Computed values

crystal  symmetry  case  theory  remark  result
In4PAs3  R3m  neutral In vacancy (site 4 of 4), 32-atom cell  r2SCAN  -  average outward movement of the atoms coordinating the defect site -0.240 Å; displacement d_max of the most displaced host atom 0.330 Å
Ga2InPAs2  I-4m2  (100) surface, 6.1 Å film  PBEsol  -  ionization potential 4.91 eV
Cd3SSe2  P3m1  Br substituting for Se (site 1 of 4), 25% Br  AM05  -  calculated HOMO-LUMO gap 0.000 eV
CGeSi2  R3m  -  PW91  -  density of states within about 0.2 eV of the Fermi energy 0.090 states/eV per atom
ordered Al0.5In0.5N (110)  P4/mmm  4.4 Å film  revTPSS  doubtful: it includes the strain energy of another functional's geometry  specific surface energy 0.83 J m-2
AlGaIn2N4  Pm  neutral Al on the In site (AlIn) (site 2 of 2), 32-atom cell, from the pure elements  PBE  -  E_form -3.01 eV
NaTl (001)  Fd-3m  9.6 Å film  PBE  -  work function Φ 2.89 eV
PtReS2Te2  Imm2  -  PBEsol  -  volume 23.1 Å³/atom